DFT results

| compound | method | remark | reaction energy at infinite separation of the adsorbed species [eV] |
|---|---|---|---|
| CH$_{3}$O* → HCHO* + H* on Ru(10-15) | RPBE//rev-vdW-DF2 | not checked against measurements | -0.01 |
| the reaction CH3CH2CH3* → CH3CH2CH2* + H* on Mo(110) | r2SCAN+rVV10//rev-vdW-DF2 | not checked against measurements | -0.92 |